Computed values

Compound	Case	Method	Remark	Total stretching-mode intensity IIR after the reaction step (surface-normal field) [km/mol]
a-SiO2 with 4.1 surface OH sites per nm²	those unreacted O-H bonds that were held in place (2 per cell) around the step O-H* + SiMe3(NMe2) → O-SiMe2(NMe2)* + CH4, simulation cell of 1.5 nm²	finite-field PBEsol	not checked against measurements; one small patch, and a learned potential made the glass; the product may have lower forms; each bond is taken as a local mode	13